DFT results

Crystal  Space group  System  Functional  Result
Cr2Si  Pnma  -  r2SCAN+rVV10  site magnetic moment (max.) 2.72 Bohr magnetons; μ_0M_s 0.01 T; unsigned degree of spin polarisation at EF 60 %
Co2Pd3Zn4  P4/nmm  -  r2SCAN  mass per unit volume 9.72 g cm⁻³; E_hull (compound itself excluded from the hull) 33 meV per atom; cohesive energy per atom 3.45 eV atom⁻¹; DOS at EF 0.43 per eV per atom
3R-ZrCl2  R3m  -  r2SCAN  modulus of rigidity (G) 18 GPa; modulus of elasticity in tension 45 GPa
Li2C2O4·10H2O  C2/m  -  r2SCAN+rVV10  mean atomic volume 8.2 Å3/atom
HfMn3N  Pm-3m  -  r2SCAN  mass per unit volume 9.00 g cm⁻³; E_hull (compound itself excluded from the hull) 444 meV per atom; cohesive energy per atom 4.49 eV atom⁻¹; DOS at EF 0.31 per eV per atom
SrZn2AsP  P2/m  -  r2SCAN  formation energy -0.82 eV atom⁻¹
MnNbN  P4/nmm  (110) surface  r2SCAN  work function φ 3.65 eV
NbCo7P24  R-3  -  r2SCAN  mean atomic volume 14.9 Å3/atom